Computed values

Task: estimate the vdW-DF-cx result for the (0 1 0) facet of orthorhombic AgCo3Nb2 (#40) (12.4 Å film).
Answer: density of states within about 0.2 eV of the Fermi level 1.280 states/eV per atom

Q: What does r2SCAN give for the (10-10) surface of AgTlO2 (R-3m) (9.9 Å film)?
A: The work function is 5.91 eV.

Task: estimate the r2SCAN result for Pb replacing Bi in monoclinic BiKO2 (#15) (1 in 8).
Answer: lattice constant a 7.853 Å, lattice constant b 7.931 Å, lattice constant c 5.994 Å, mean distance from the doped site to its 4 nearest neighbours 2.250 Å and change in volume per atom -0.011 %

Task: estimate the HSE06 result for Ga substituting for Sn (site 1 of 3) in AuSn4Sb3 (Pmn21) (1 in 16).
Answer: density of states within about 0.4 eV of the Fermi level 0.170 states/eV per atom

Q: What does HSE06 give for monoclinic SnY4Te4 (#12) (remark: doubtful: it includes the strain energy of another functional's geometry)?
A: The energy of formation is -1.53 eV per atom.

Q: What does PBEsol+DMFT give for O replacing F in cubic MnTl2MgF6 (#225) (1 in 18)?
A: The largest lasting moment of a d shell in the paramagnet is 4.913 μB and the largest instantaneous moment of a d shell is 4.922 μB.

Q: What does r2SCAN give for the (100) surface of Mg2YAu (Cmcm) (10.9 Å film)?
A: The work function is 3.55 eV.

Q: What does MVS give for the (0 1 0) facet of orthorhombic VWO4 (#31) (9.4 Å film) (remark: doubtful: the k-mesh, or the interpolation on it, may be too coarse)?
A: The net moment is 0.25 μB per atom.

Task: estimate the r2SCAN result for an atomically thin sheet of monoclinic Sn2GeSe6 (#12) (2 layers).
Answer: electron affinity 5.53 eV

Task: estimate the HSE06+D3 result for a sheet of 16H polytype of CdI2 (P63mc) (3 layers).
Answer: ionization potential 6.99 eV

Task: estimate the SevenNet-0+D3(BJ) (machine-learned potential) result for tetragonal ScSiGeTaO8 (#119).
Answer: elastic Debye temperature 584.8 K

Q: What does HSE06 give for the (1 0 0) facet of tetragonal TiCdNa2O4 (#82) (7.6 Å film)?
A: The surface energy is 0.96 J/m².

Task: estimate the TM result for neutral antisite S on the Se sublattice in orthorhombic VW3S6Se2 (#44) (24-atom cell, from the pure elements) (remark: doubtful: it includes the strain energy of another functional's geometry).
Answer: defect formation energy -0.47 eV

Task: estimate the PBEsol result for the (0 0 1) facet of monoclinic TiZrC (#12) (10.8 Å film).
Answer: work function 3.31 eV

Q: What does OFR2 give for Hf replacing Zr in hexagonal Cu5Zr (#191) (1 in 6) (remark: doubtful: it includes the strain energy of another functional's geometry)?
A: The substitution energy is 0.17 eV.

Q: What does HSE06+D3(BJ) give for N replacing S (site 6 of 8) in trigonal Hf5S8Se2 (#156) (1 in 24)?
A: The computed gap between filled and empty levels is 0.000 eV.

Task: estimate the HSE06 result for a (010) film of ScZrZn3 (about 13 Å thick (on the ordered crystal's own axes), with Mg for the outermost Sc).
Answer: computed band gap 0.00 eV

Task: estimate the r2SCAN result for a neutral Pt vacancy in Co2PtTe4 (Fd-3m) (28-atom cell, from the pure elements).
Answer: defect formation energy 0.56 eV

Q: What does HSE06 give for the (1 1 0) facet of monoclinic IrFe2 (#12) (5.3 Å film)?
A: The density of states within about 0.2 eV of the Fermi level is 0.321 states/eV per atom, the spin polarisation near the Fermi level is -6.87 % and the largest spin moment on one atom is 3.448 μB.

Q: What does HSE06 give for cubic RaBa3Te4 (#221)?
A: The elastic Debye temperature is 167.3 K.

Q: What does PBEsol give for a thin (100)-oriented layer of InPt4 (about 9 Å thick ({310} on the underlying cubic axes))?
A: The work function is 5.10 eV.

Task: estimate the PBEsol result for cubic CuSc5Se8 (#216).
Answer: volume 23.6 Å³ per atom

Task: estimate the r2SCAN result for a (010) film of CaMg2Cu2 (about 9 Å thick (on the ordered crystal's own axes), with Cd for the outermost Mg) (remark: doubtful).
Answer: density of states within about 0.2 eV of the Fermi level 0.494 states/eV per atom

When Nb2O5 (amorphous) is measured, the band gap is 3.4 eV.
Q: What does HSE06 give for B-Nb2O5?
A: The computed widest gap near the Fermi level is 4.069 eV and the computed gap between filled and empty levels is 4.069 eV.